Computed values

| Crystal | Space group | Case | Method | Remark | Result |
|---|---|---|---|---|---|
| Sc2Zr2O7 | C2/m | (010) surface, slab thickness = 8.9 Å | rigid-ion Morse (force field) | - | γ_surf 1.31 J/m² |
| GaAl3P2Sb2 | Cm | (010) surface, 6.2 Å film | HSE06 | - | γ_surf 0.72 J/m² |
| CaRhCoP2 | I-4m2 | (100) surface, slab thickness = 7.8 Å | HSE06 | - | density of states within about 0.2 eV of the Fermi energy 0.260 states/eV per atom; spin polarisation of the electronic states near the Fermi level -2.87 %; maximum local spin moment 1.040 Bohr magnetons |
| La2W2O9 | P-1 | Rh substituting for W (6-fold site), 1 in 4 | HSE06 | - | calculated max. energy gap near EF 2.022 eV; calculated HOMO-LUMO energy gap ΔEHL 2.022 eV; total magnetic moment per cell 3 Bohr magnetons; maximum local spin moment 1.175 Bohr magnetons |
| Rb2ZrF6 | P-3m1 | O substituting for F, 1 in 18 | HLE17 | - | total magnetic moment per cell 1.002 Bohr magnetons; maximum local spin moment 0.787 Bohr magnetons |
| MnPdO4 | P2_1/c | Pt at the Pd position, substitution level 1/6 | MS1 | - | total magnetic moment per cell 0.000 Bohr magnetons; maximum local spin moment 2.634 Bohr magnetons |
| BaIn2S2Se2 | Cccm | As at the S position, substitution level 1/8 | r2SCAN+D3(BJ)-ATM | - | total magnetic moment per cell 1 Bohr magnetons; maximum local spin moment 0.477 Bohr magnetons |
| FePt3Ga | C2/c | - | HSE06 | - | density of states within about 0.2 eV of the Fermi energy 0.288 states/eV per atom; spin polarisation of the electronic states near the Fermi level -22.51 %; maximum local spin moment 3.682 Bohr magnetons |
| Li14MnCuO9 | P3 | - | r2SCAN | - | density of states within about 0.4 eV of the Fermi energy 0.290 states/eV per atom; spin polarisation of the electronic states near the Fermi level -5.81 %; maximum local spin moment 3.601 Bohr magnetons |
| Sc2SbSe | P-6m2 | (11-20) surface, slab thickness = 9.8 Å | r2SCAN | - | calculated bandgap 0.00 eV |
| TbNiAl2 | Cmcm | (001) surface, slab thickness = 3.4 Å | HSE06 | doubtful: it includes the strain energy of another functional's geometry | γ_surf 1.73 J/m² |
| Y2ZnSn | P2_1/m | - | r2SCAN+rVV10 | - | formation enthalpy -0.68 eV per atom |
| InGaAsSb | P2221 | - | r2SCAN | - | unit-cell parameter a 6.117 Å; unit cell dimension b 6.159 Å; c 6.095 Å; crystallographic density Dx 5.514 g cm⁻³; average nearest-neighbor distance 2.591 Å; minimum atomic pair distance r_min 2.522 Å |
| MoWVSnS8 | Cm | - | LDA | doubtful: it includes the strain energy of another functional's geometry | formation enthalpy -0.73 eV per atom |
| MoRu2Co | Pmm2 | - | HSE06 | - | calculated bandgap 0.00 eV |
| La3Bi2Te | P-3m1 | neutral Te self-interstitial, supercell size: 24 atoms | MS0 | - | density of states within about 0.4 eV of the Fermi energy 0.336 states/eV per atom |
| Al6P2AsSb3 | P3m1 | neutral P on the As site, vs. pure elements, 48 atoms/cell | vdW-DF-cx | doubtful: it includes the strain energy of another functional's geometry | ΔEf -0.20 eV |
| LiSrBO3 | P2_1/c | La at the Sr position, substitution level 1/4 | r2SCAN | - | unit-cell parameter a 6.594 Å; unit cell dimension b 6.637 Å; c 7.669 Å; average nearest-neighbor distance at the 7-coordinate dopant site 2.570 Å; lattice volume change on a per-atom basis 0.370 % |
| rhombohedral NdOF | R-3m | (0001) surface, slab thickness = 19.5 Å | PBEsol | doubtful: the run may have ended in a false, metastable or unconverged electronic or spin state | γ_surf 0.94 J/m² |
| V2Mo5 | C2/m | (001) surface, 20.4 Å film | r2SCAN | - | density of states within about 0.2 eV of the Fermi energy 0.604 states/eV per atom |
| Sr2Zn2GeSn | P-6m2 | (11-20) surface, slab thickness = 8.9 Å | HSE12 | doubtful: this k-mesh is coarse for a metal | ionization potential 3.75 eV |
| Ta4WC5 | C2/m | - | HSE06 | - | density of states within about 0.2 eV of the Fermi energy 0.264 states/eV per atom |
| RbCaH6N3 | C2/c | neutral H vacancy (site 2 of 3), supercell size: 44 atoms | PBEsol | - | average outward displacement of the defect's nearest neighbors 0.094 Å; max. displacement of host atoms 0.757 Å |
| La2Ru5Si4 | Fmmm | - | PBEsol | - | bulk modulus B0 159 GPa |